Within binary-encounter-Bethe (BEB) theory on Hartree-Fock orbitals with an ωB97M-V threshold, gaseous GaF(OH) (name: fluoro(hydroxo)gallium) (remark: not checked against measurements) is found to have an ionization rate constant K_iz for Maxwellian electrons at T_e = 2 eV of 8.6e-17 m³/s, an ionization rate constant K_iz for Maxwellian electrons at T_e = 3 eV of 7.1e-16 m³/s, an ionization rate constant K_iz for Maxwellian electrons at T_e = 5 eV of 5e-15 m³/s and an ionization rate constant K_iz for Maxwellian electrons at T_e = 10 eV of 2.9e-14 m³/s.
Within binary-encounter-Bethe (BEB) theory on Hartree-Fock orbitals with an ωB97M-V threshold, gaseous TeI4 (name: tellurium tetraiodide) (remark: not checked against measurements) is found to have an ionization rate constant K_iz for Maxwellian electrons at T_e = 2 eV of 1.6e-15 m³/s, an ionization rate constant K_iz for Maxwellian electrons at T_e = 3 eV of 1.1e-14 m³/s, an ionization rate constant K_iz for Maxwellian electrons at T_e = 5 eV of 5.7e-14 m³/s and an ionization rate constant K_iz for Maxwellian electrons at T_e = 10 eV of 2.4e-13 m³/s.
Within binary-encounter-Bethe (BEB) theory on Hartree-Fock orbitals with an ωB97M-V threshold, gaseous AlMe3 (name: trimethylaluminium (TMA)) (remark: not checked against measurements) is found to have an ionization rate constant K_iz for Maxwellian electrons at T_e = 2 eV of 3.4e-16 m³/s, an ionization rate constant K_iz for Maxwellian electrons at T_e = 3 eV of 2.8e-15 m³/s, an ionization rate constant K_iz for Maxwellian electrons at T_e = 5 eV of 1.8e-14 m³/s and an ionization rate constant K_iz for Maxwellian electrons at T_e = 10 eV of 9.1e-14 m³/s.
gaseous GeMe3(NHtBu) (name: (tert-butylamino)trimethylgermane) was studied in binary-encounter-Bethe (BEB) theory on Hartree-Fock orbitals with an ωB97M-V threshold (remark: not checked against measurements), where its ionization rate constant K_iz for Maxwellian electrons at T_e = 2 eV equals 6e-16 m³/s, its ionization rate constant K_iz for Maxwellian electrons at T_e = 3 eV equals 4.6e-15 m³/s, its ionization rate constant K_iz for Maxwellian electrons at T_e = 5 eV equals 3e-14 m³/s and its ionization rate constant K_iz for Maxwellian electrons at T_e = 10 eV equals 1.7e-13 m³/s.
Within binary-encounter-Bethe (BEB) theory on Hartree-Fock orbitals with an ωB97M-V threshold, gaseous SiF2(NCO) (name: difluoro(isocyanato)silicon) (remark: not checked against measurements) is found to have an ionization rate constant K_iz for Maxwellian electrons at T_e = 2 eV of 9.3e-17 m³/s, an ionization rate constant K_iz for Maxwellian electrons at T_e = 3 eV of 7.9e-16 m³/s, an ionization rate constant K_iz for Maxwellian electrons at T_e = 5 eV of 5.9e-15 m³/s and an ionization rate constant K_iz for Maxwellian electrons at T_e = 10 eV of 3.8e-14 m³/s.
gaseous Ta(OH)4 (name: tetrahydroxotantalum) was studied in binary-encounter-Bethe (BEB) theory on Hartree-Fock orbitals with an ωB97M-V threshold (remark: not checked against measurements; Hartree-Fock's electronic state may differ from DFT's), where its ionization rate constant K_iz for Maxwellian electrons at T_e = 2 eV equals 4.4e-16 m³/s, its ionization rate constant K_iz for Maxwellian electrons at T_e = 3 eV equals 2.4e-15 m³/s, its ionization rate constant K_iz for Maxwellian electrons at T_e = 5 eV equals 1.3e-14 m³/s and its ionization rate constant K_iz for Maxwellian electrons at T_e = 10 eV equals 6.9e-14 m³/s.
gaseous SnCl4(OMe2) (name: tetrachloro(dimethyl ether)tin) was studied in binary-encounter-Bethe (BEB) theory on Hartree-Fock orbitals with an ωB97M-V threshold (remark: not checked against measurements), where its ionization rate constant K_iz for Maxwellian electrons at T_e = 2 eV equals 2.9e-16 m³/s, its ionization rate constant K_iz for Maxwellian electrons at T_e = 3 eV equals 3.1e-15 m³/s, its ionization rate constant K_iz for Maxwellian electrons at T_e = 5 eV equals 2.4e-14 m³/s and its ionization rate constant K_iz for Maxwellian electrons at T_e = 10 eV equals 1.4e-13 m³/s.
gaseous In(SiH3)3 (name: tris(silyl)indium) was studied in binary-encounter-Bethe (BEB) theory on Hartree-Fock orbitals with an ωB97M-V threshold (remark: not checked against measurements), where its ionization rate constant K_iz for Maxwellian electrons at T_e = 2 eV equals 8.6e-16 m³/s, its ionization rate constant K_iz for Maxwellian electrons at T_e = 3 eV equals 5.8e-15 m³/s, its ionization rate constant K_iz for Maxwellian electrons at T_e = 5 eV equals 3.2e-14 m³/s and its ionization rate constant K_iz for Maxwellian electrons at T_e = 10 eV equals 1.5e-13 m³/s.
Within binary-encounter-Bethe (BEB) theory on Hartree-Fock orbitals with an ωB97M-V threshold, gaseous WI (name: tungsten monoiodide) (remark: not checked against measurements; its ionization threshold is unsure; Hartree-Fock's electronic state may differ from DFT's) is found to have an ionization rate constant K_iz for Maxwellian electrons at T_e = 2 eV of 1.2e-15 m³/s, an ionization rate constant K_iz for Maxwellian electrons at T_e = 3 eV of 6.8e-15 m³/s, an ionization rate constant K_iz for Maxwellian electrons at T_e = 5 eV of 3.2e-14 m³/s and an ionization rate constant K_iz for Maxwellian electrons at T_e = 10 eV of 1.2e-13 m³/s.
gaseous PbOF2 (name: difluorooxolead) was studied in binary-encounter-Bethe (BEB) theory on Hartree-Fock orbitals with an ωB97M-V threshold (remark: not checked against measurements; too low, as an outer core shell is left out), where its ionization rate constant K_iz for Maxwellian electrons at T_e = 2 eV equals 5.4e-17 m³/s, its ionization rate constant K_iz for Maxwellian electrons at T_e = 3 eV equals 5.9e-16 m³/s, its ionization rate constant K_iz for Maxwellian electrons at T_e = 5 eV equals 5e-15 m³/s and its ionization rate constant K_iz for Maxwellian electrons at T_e = 10 eV equals 3.3e-14 m³/s.
gaseous Mo(MeCp)(CO)(NO) (name: carbonyl(methylcyclopentadienyl)(nitrosyl)molybdenum) was studied in binary-encounter-Bethe (BEB) theory on Hartree-Fock orbitals with an ωB97M-V threshold (remark: not checked against measurements; its ionization threshold is unsure; Hartree-Fock's electronic state may differ from DFT's), where its ionization rate constant K_iz for Maxwellian electrons at T_e = 2 eV equals 1.3e-15 m³/s, its ionization rate constant K_iz for Maxwellian electrons at T_e = 3 eV equals 7.5e-15 m³/s, its ionization rate constant K_iz for Maxwellian electrons at T_e = 5 eV equals 3.7e-14 m³/s and its ionization rate constant K_iz for Maxwellian electrons at T_e = 10 eV equals 1.7e-13 m³/s.
gaseous Te(NMe2)2 (name: bis(dimethylamido)tellurium) was studied in binary-encounter-Bethe (BEB) theory on Hartree-Fock orbitals with an ωB97M-V threshold (remark: not checked against measurements), where its ionization rate constant K_iz for Maxwellian electrons at T_e = 2 eV equals 1e-15 m³/s, its ionization rate constant K_iz for Maxwellian electrons at T_e = 3 eV equals 6.2e-15 m³/s, its ionization rate constant K_iz for Maxwellian electrons at T_e = 5 eV equals 3.3e-14 m³/s and its ionization rate constant K_iz for Maxwellian electrons at T_e = 10 eV equals 1.5e-13 m³/s.